## YThAs<sub>2</sub> (R-3m)
r²SCAN results
net magnetic moment: 0.00 μB/atom

## NaGaO<sub>2</sub> (I-42d)
evGW0 from r2SCAN results
least direct gap by evGW0: 5.98 eV